When the neutral point defect V_Pb (next to 1 S, 2 Se and 2 Te) in Pb₆S₄SeTe (Cm) (36-atom host supercell, chemical potentials taken from the elemental phases) is calculated with DFT (LDA) (remark: doubtful: it includes the strain energy of another functional's geometry), the formation energy E_f is 2.16 eV.
We ran DFT-r2SCAN on Y7CoIrTe2 (Cm) and found that its DOS near EF (about ±0.4 eV) is 0.799 states/eV per atom and its Y₇Co₂Te₂–Y₇Ir₂Te₂ mixing energy (Imm2 endmembers as reference) is 1.804 meV per atom.
We ran DFT-PBEsol on the (110) facet of LaSb (P4/mmm) (t_film = 11.7 Å) (remark: doubtful) and found that its DOS near EF (about ±0.2 eV) is 0.522 states/eV per atom.
We ran DFT-HSE06 on CuCd₂AlS₄ (I-4) (remark: doubtful: the differences between the cells may be largely numerical noise or rounding) and found that its Hill shear modulus is 25.34 GPa, its E_Hill is 69.09 GPa, its C11 is 118.2 GPa, its C12 is 86.88 GPa, its C13 is 71.75 GPa and its C33 is 85.57 GPa.
We ran DFT-r2SCAN on Co4Pd4PtNi4 (I4/m) (remark: doubtful: it includes the strain energy of another functional's geometry) and found that its Co₄Pt₅Ni₄–Co₄Pd₅Ni₄ mixing energy (I4/m endmembers as reference) is 10.58 meV per atom.
In the lab, AgCl (Fm-3m) shows an electron affinity of 3 eV. We ran DFT-PBEsol on the (110) surface of AgCl (P42/mnm) (12.5 Å film) (remark: doubtful: the cells may differ in a second way, such as a distortion that only some of them made, so their differences needn't come from the stated change) and found that its conduction band minimum below the vacuum level is 4.82 eV.
When the point defect Ga_B in AlBNP (Pmc2₁) (substituted fraction x = 1/8) is calculated with DFT (LDA) (remark: doubtful: it includes the strain energy of another functional's geometry), the ΔE_sub is 0.50 eV.
We ran DFT-PBEsol on Sc₃CrS₆ (R-3) and found that its C13 is 44.44 GPa, its C33 is 118.6 GPa, its C44 is 51.22 GPa, its maximum site-projected spin moment is 2.596 μB and its Poisson's ratio (Hill) is 0.230.